compound  system  method  remark  mean initial-state W 4f binding-energy shift (relative to the mean line inside the electrode) [eV]  lowest initial-state W 4f binding-energy shift (relative to the mean line inside the electrode) [eV]  highest initial-state W 4f binding-energy shift (relative to the mean line inside the electrode) [eV]
W(001)/o-Hf₀.₅Zr₀.₅O₂/W(001) capacitor  model's 10 W atoms bonded to nine W and one O in the electrode in a stack  PBEsol on r2SCAN geometries  atoms' shifts narrowly missed their lab check; one small model of the interface  0.06  -0.21  0.30